Simulation summary

C-substituted Si site at the coincidence heterointerface of Si-terminated CoSi₂(111) with two-layer graphene (one solute atom in 1.10 nm², cells matched 3:7 at the surfaces, in-plane twist 10.9°, graphene strains 0.1% and 0.1%) was studied in r²SCAN+rVV10 (remark: not checked against measurements; an idealized interface, with no sites tried inside the graphene), where its fracture-surface segregation energy of a substitutional solute relative to bulk CoSi₂, solute on the CoSi₂ side (negative if bound) equals -0.73 eV. Within DFT (r2SCAN), Cl substituting for Si at the coincidence interface of Si-terminated CoSi2(111) with Ta-terminated WC-type TaN(0001) (one solute atom per 0.86 nm², matched at 7:12 surface cells, rotated by 10.9°, TaN strained by -2.2% and -2.2%) (remark: not checked against measurements; an idealized interface, with no sites tried inside the TaN; the conductor would break within itself first) is found to have an impurity segregation energy to the cleaved TaN face from substitutional solution in bulk CoSi₂ (negative favours segregation) of -4.81 eV.